At the ωB97M-V//r2SCAN+rVV10 level, the Cl atom adsorbed on pristine Ge(100) in the p(2×2) buckled-dimer reconstruction (coverage 0.78 per nm²) (remark: the same calculation in r2SCAN+rVV10 missed its lab check) shows an E_ads (negative for stable adsorption) of -3.32 eV and an adsorption energy with respect to 1/2 Cl2(g) of -2.07 eV.

At the r2SCAN-D4//ωB97X-D3(BJ) level, the gas-phase dissociative electron attachment e⁻ + InMePh → InPh⁻ + CH3 (remark: not checked against measurements) shows a thermochemical threshold at 0 K of 0.45 eV.

At the r2SCAN on HSE06 geometries level, the magnesium–vacancy complex (Mg_In–V_In) in bixbyite In2O3 (charge -1, spin 1/2, on the In site with 6 O at a mean 2.18 Å and the In site with 6 O at a mean 2.19 Å, about C1 symmetry, nucleus: O with 1 O at 1.31 Å and 1 In at 2.47 Å, with the most spin) (remark: the sign means little, as η is near 1) shows a CQ(¹⁷O) of 14.5 MHz.

According to HISS, interstitial H at the interfaces of SiO2 with both polar surfaces of 4H-SiC (1.2 Å into the amorphous SiO2 from interface 1, the Si face, (0001), of 4H-SiC against SiO2, bonded to 1 C at charge +2, bonded to 1 Si at charge -1) (remark: one site in one model; shallow levels aren't counted; includes a wider rearrangement of the stack) has a stable charge state at the VBM of 4H-SiC of 2 e and a defect charge state with the Fermi level at the conduction band edge of 4H-SiC of -1 e.